Calculated properties

r²SCAN+rVV10 predicts that a nitrided SiO2/Si0.75Ge0.25(110) (strained to Si) interfacial N dangling bond backed by two Si (0.3 Å into the amorphous SiO2 from interface 2, total charge 0, reaction: N-H + H′2 → N-H′ + HH′) (remark: one path at one site in one model; the same calculation in HSE06 missed its lab check) has a relative energy of the initial configuration (zero: neutral passivated defect alone + gaseous H2) of 0.19 eV, a TS energy vs. isolated neutral passivated site + H2(g) of 3.41 eV and a relative energy of the final state (zero = neutral passivated site alone + H2 gas) of 0.20 eV. HSE06 gives rhodium at the indium position (Rh_{In}) in cubic ordered In0.25Al0.75As (No. 215) (ordered compound, μi set to the pure elements) (remark: a hybrid suits this metal reservoir poorly; not checked against measurements) an E_f(q = -2, EF = E_VBM) of 4.65 eV. optB88-vdW//rev-vdW-DF2 predicts that the elementary step MoF6(ads) + H(ads) → MoF5(ads) + HF(ads) on Si-terminated Mo3Si(110) at a precoverage of 14.8 H nm⁻² (slab area 1.35 × 10⁻¹⁴ cm² per cell) (remark: the same calculation in rev-vdW-DF2 missed its lab check on clean surfaces' barriers; the layer rearranges into a higher form than its reference, and a lower one may exist) has a reaction barrier referenced to the separately adsorbed reactants of 2.02 eV and a change in apparent activation energy relative to the clean surface, both measured from the gas phase of 0.42 eV. harmonic transition-state theory on rev-vdW-DF2 predicts that the elementary step Hf(NH)Br* + H* → Hf(NH)* + HBr* on Hf/N-terminated HfN(100) (remark: this method missed its lab check on barriers; freeing the products takes more than this barrier; probably too high; only an estimate, as no saddle converged; a reactant or product has no intact minimum) has a log10(kf/s⁻¹) at 200 °C, per site at unit coverages of -22.8, a log10(kf/s⁻¹) at 300 °C, per site at unit coverages of -16.2 and a log10(kf/s⁻¹) at 400 °C, per site at unit coverages of -11.6. PBEsol gives beryllium- and silicon-codoped wurtzite GaN, with 25% and 25% of cation sites occupied, respectively (stress-free, one Ga24Be12Si12N48 SQS, homogeneous ferroelectric reversal along the path through the layered-hexagonal nonpolar reference) (remark: the same calculation in r2SCAN+rVV10 missed its lab check; real films switch at far lower fields) an intrinsic Ec from the steepest slope of the path (forward) of 39.5 MV/cm and an Ec,int from the path's maximum slope, backward direction of 40.7 MV/cm. r2SCAN predicts that lithium at the lanthanum position (Li_{La}) in hexagonal La2O3 has a net atomic charge of Li from Bader analysis, defect charge state 0 of 0.91 e and a net atomic charge of Li from Bader analysis, defect charge state -2 of 0.91 e. r2SCAN predicts that an O atom (bonded to 4 In; 3.85 Å from the defect) at interstitial H (charge +1; as a hydroxyl; nearest metals Zn at 2.5 Å, In at 2.6 Å, In at 2.7 Å, In at 2.9 Å and In at 3.1 Å) in amorphous ternary oxide containing indium and zinc in a mole ratio of 5 to 1 (remark: not checked against measurements; a learned potential made the glass; without the cell's charged background, about 0.2 eV higher per unit of positive charge; with the core hole its sign may differ) has a ΔEB(O 1s, initial state) with respect to the pristine-film O average of 0.23 eV and an initial-state ΔBE(O 1s) vs. the same atom without the defect of 0.41 eV. TASK gives S at the O site near the interface of a-HfO2 on ML WS2 (3-coordinated site (all Hf) in amorphous HfO2, 1.3 Å away from interface 1) (remark: one site in one model; a metastable level in HSE06; the same calculation in HSE06 missed its lab check) a (+1/0) charge transition level above the VBM of monolayer WS2 of 0.11 eV. RPBE gives a Si dangling bond (backed by two Si and one Ge) near the interface of HfO2/SiO2 on Si0.5Ge0.5(001) strained to Si (0.6 Å into the Si0.5Ge0.5 from interface 4, the lower (001) face of Si0.5Ge0.5 against SiO2, total charge 0, reaction: Si• + H2 → Si-H + H) (remark: one path at one site in one model; the same calculation in HSE06 missed its lab check) a total-energy change from separated reactants to separated products of 1.52 eV. TASK predicts that O_i near the SiO2/Si3N4 interface (site in a-SiO2 at 0.5 Å from interface no. 2, coordinated by 2 Si in the +2 state and by 2 Si in the -2 state) (remark: one site in one model; one charge is only metastable; includes a wider rearrangement of the stack; the defect moves or rebonds away from this site; not converged with the cell's size; the same calculation in HSE06 missed its lab check) has a +2/+1 trap level above the valence band edge of amorphous Si3N4 of -0.23 eV. ωB97M-V//ωB97X-D3(BJ) predicts that the gas-phase dissociation Hf(MeCp)(NMe2)2⁺ → Hf(MeCp)(NMe2) + NMe2⁺ (rearranged) (remark: not checked against measurements; a ground state's spin is unsure; spin-contaminated) has an E_diss at 0 K of 4.48 eV. HSE06 predicts that tin at the antimony position (Sn_{Sb}) in stibnite S3Sb2 (Wyckoff position 4c, coordinated by 5 S at an average distance of 2.70 Å) (remark: not checked against measurements) has a transition level ε(+1/-1) measured from the VBM of 0.64 eV and a transition level ε(+1/-1) measured down from the CBM of 1.19 eV.